First-principles data

## monoclinic TaOCl2 [C2/m, No. 12]
r2SCAN+rVV10 results
quadrupole coupling size (O): 0.904 MHz
highest NQR line (O): 0.270 MHz

## monoclinic MnHP2O7 [P21/c, No. 14]
r2SCAN+U results
magnetic moment: 0.00 μB per atom